First-principles data

NbAl3 (space group I4/mmm, No. 139), D0₂₂ structure, equibiaxial tension in (100), normal direction relaxed
functional: r2SCAN meta-GGA
remark: past the first instability in r2SCAN
Nb-Al bond length (most elongated bond) under a biaxial strain of 10%: 3.208 angstrom
Nb-Al bond length (most elongated bond) under a biaxial strain of 11%: 3.245 angstrom
Nb-Al bond length (most elongated bond) under a biaxial strain of 12%: 3.279 angstrom
Nb-Al bond length (most elongated bond) under a biaxial strain of 14%: 3.307 angstrom